{"formula": "Ba₃In₂O₄S₂", "sg": "I4/mmm", "case": "neutral vacancy on the O sublattice (VO), 33-atom simulation cell, with respect to the elemental phases", "xc": "PBEsol", "formation energy [eV]": 3.13}